HSE06 on r2SCAN geometries run on amorphous In-Ga oxide (In:Ga = 1:5), Ga atom (with a share of the trapped electrons; neighbours O at 1.89, 1.89 and 1.91 Å; nearest metal In at 2.58 Å; 3.81 Å from the defect) at an O vacancy holding one H (charge -1; as H on metal; the missing O was bonded to 3 Ga; nearest metals Ga at 1.7 Å, Ga at 1.8 Å, Ga at 2.2 Å, In at 3.2 Å and Ga at 3.4 Å) (remark: such values missed their lab check; a learned potential made the glass; metals trap two of the electrons, and in HSE06 such forms are almost never as stable as charge +1) finished: quadrupole coupling C_Q of ⁷¹Ga = -20.5 MHz, field-gradient asymmetry η = 0.23
HSE06 on r2SCAN geometries run on amorphous Ga-Zn mixed oxide with a molar Ga-to-Zn ratio of 1:2, Ga atom (bonded to 4 O; to 5 O without the defect; 2.38 Å from the defect) at an O vacancy (charge 0; the missing O was bonded to 2 Ga and 1 Zn; nearest metals Zn at 1.5 Å, Ga at 1.9 Å, Ga at 2.4 Å, Ga at 2.9 Å and Zn at 3.2 Å) (remark: such values missed their lab check; a learned potential made the glass; includes a lasting rearrangement of the glass) finished: quadrupole coupling C_Q of ⁷¹Ga = 31.6 MHz
LAK on r2SCAN geometries run on amorphous phase of In-Ga-Zn-O with 1:1:2 cation stoichiometry, Ga atom (bonded to 4 O; 3.24 Å from the defect) at an O vacancy holding one H (charge +1; as H on metal; the missing O was bonded to 1 Ga and 2 Zn; nearest metals Ga at 1.9 Å, Zn at 1.9 Å, Zn at 2.5 Å, Ga at 3.3 Å and Zn at 3.4 Å) (remark: such values missed their lab check; a learned potential made the glass) finished: quadrupole coupling C_Q of ⁷¹Ga = -4.7 MHz
HSE06 on r2SCAN geometries run on InGaZnO4 (amorphous), Ga atom (neighbours O at 1.88, 1.92, 1.97 and 2.05 Å; H at 1.63 Å; nearest metal Zn at 2.97 Å; 1.63 Å from the defect) at an O vacancy with one H 4.1 Å away (charge -1; as H on metal; the missing O was bonded to 2 Ga and 1 Zn; the metals nearest to the vacant site are In at 2.0 Å, In at 2.1 Å, In at 2.4 Å, Ga at 2.8 Å and Ga at 3.5 Å) (remark: such values missed their lab check; a learned potential made the glass; it may ionize in a larger cell; metals trap two of the electrons, and in HSE06 such forms are almost never as stable as charge +1) finished: quadrupole coupling C_Q of ⁷¹Ga = -26.1 MHz, field-gradient asymmetry η = 0.29